According to PET-OMat-S (machine-learned potential), a neutral In antisite on the Al site (In<sub>Al</sub>) in orthorhombic In<sub>2</sub>AlP<sub>2</sub>Sb (Imm2) (30-atom cell, from the pure elements) has a formation energy of 0.40 eV.
At the PET-OMAD-S (machine-learned potential) level, a neutral Sb monovacancy (V<sub>Sb</sub>) (site 2 of 2) in trigonal PbSb<sub>4</sub>Te<sub>7</sub> (P-3m1) (36-atom cell, from the pure elements) (remark: doubtful: it includes the strain energy of another functional's geometry) shows a formation energy of 1.50 eV.
At the PET-OMat-S (machine-learned potential) level, a neutral Fe interstitial in Fe (Fm-3m) (27-atom cell, from the pure elements) shows a formation energy of 5.04 eV.
At the optB88-vdW level, a neutral Y antisite on the La site (Y<sub>La</sub>) in rhombohedral LaYAl<sub>2</sub>O<sub>6</sub> (R32) (40-atom cell, from the pure elements) (remark: doubtful: it includes the strain energy of another functional's geometry) shows a formation energy of -0.39 eV.
At the DFT-PBE level, a neutral Ga antisite on the As site (Ga<sub>As</sub>) (next to 3 Al and 1 Ga) in trigonal Ga<sub>2</sub>AlPAs<sub>2</sub> (P3m1) (24-atom cell, from the pure elements) (remark: doubtful) shows a formation energy of 2.32 eV.
At the DFT-PBEsol level, a neutral Ta monovacancy (V<sub>Ta</sub>) in a sheet of TaS<sub>2</sub> (36-atom cell, Ta-rich) (remark: doubtful) shows a formation energy of 4.07 eV.
According to PBE+D3, a neutral Li-on-Pb antisite in Li2MgPb (P63/mmc) (24-atom cell, from the pure elements) (remark: doubtful: it includes the strain energy of another functional's geometry) has a formation energy of 1.74 eV.
According to DFT-r2SCAN, a neutral Bi monovacancy (V<sub>Bi</sub>) in rhombohedral BiFeO<sub>3</sub> (R3c) (30-atom cell, from the pure elements) (remark: doubtful: it includes the strain energy of another functional's geometry) has a formation energy of 5.67 eV.
At the BLYP level, a neutral Te monovacancy (V<sub>Te</sub>) (next to 6 Sb) in a sheet of GeSb<sub>2</sub>Te<sub>4</sub> (28-atom cell, from the pure elements) (remark: doubtful: it includes the strain energy of another functional's geometry) shows a formation energy of 0.90 eV.
At the DFT (LDA) level, a neutral P-on-Ga antisite (site 1 of 2) in In2GaAlP4 (Cm) (32-atom cell, from the pure elements) (remark: doubtful: it includes the strain energy of another functional's geometry) shows a formation energy of 2.36 eV.
According to DFT (LDA), a neutral C antisite on the N site (C<sub>N</sub>) in trigonal Hf<sub>2</sub>CN (P-3m1) (36-atom cell, from the pure elements) has a formation energy of 2.73 eV.
At the DFT-PBE level, a neutral Zr vacancy in ZrTiPt2Si4 (Pm) (32-atom cell, from the pure elements) shows a formation energy of 2.33 eV.